DFT results

La4 Ru1 Sn2 (C2/m)
functional: r2SCAN meta-GGA
ε″ (interband, 3 eV): 15
ε″ (interband, 5 eV): 8.3

Ru1 Si2 Ti6 (P-62m)
functional: r2SCAN meta-GGA
Vzz at the Ru nucleus: 12.3 ×10²¹ V/m²
EFG asymmetry parameter η at the Ru site: 0.04
Ru quadrupolar coupling constant CQ (absolute value): 137 MHz
maximum ruthenium nuclear quadrupole resonance (NQR) frequency: 41.0 MHz
Vzz at the Si nucleus: 4.96 ×10²¹ V/m²
EFG asymmetry parameter η at the Si site: 0.01

Ag1 Sc1 Si1 (Pnma)
functional: r2SCAN meta-GGA
volume-normalised absorption cross-section of a small spherical particle in water over 400–700 nm: 14 μm²/μm³
volume-normalised absorption cross-section of a small spherical particle in water over 700–1350 nm: 3.1 μm²/μm³

CaCrF6 (Fm-3m)
functional: r²SCAN+U shifted to the HSE06 gap
static index of refraction (electronic only): 1.47
clamped-ion dielectric permittivity ε(∞): 2.15
optical constant n at 589 nm: 1.49
Abbe number (νd): 29
direct optical absorption onset E_onset at 1 μm⁻¹: 3.33 eV
calculated optical absorption onset relative to Eg: 0.17 eV

B1 O4 V1 (P-1)
functional: r2SCAN meta-GGA
average electron effective mass: 12.00 m_e

RuSi4P4 (P1)
functional: r2SCAN meta-GGA
Ru 4d orbital occupancy per atom: 7.6
normalized first moment of the occupied Ru 4d projected density of states about the VBM: -1.95 eV
Si 3p orbital occupancy per atom: 2.5
P 3p orbital occupancy per atom: 3.6
normalized first moment of the occupied P 3p projected density of states about the VBM: -3.83 eV

O8 Pt1 Rb3 Tl3 (R-3m)
functional: r²SCAN shifted to the HSE06 gap
calculated optical absorption onset relative to Eg: 0.66 eV
direct optical absorption onset E_onset at 10 μm⁻¹: 3.24 eV
absorption coefficient at 589 nm from direct transitions: 0.00 per μm
theoretical maximum power conversion efficiency of a 0.5 μm thick solar cell from direct absorption: 6.9 %

Mg3Cu4Al2 (C2/m)
functional: r2SCAN meta-GGA
calculated E_gap: 0.00 eV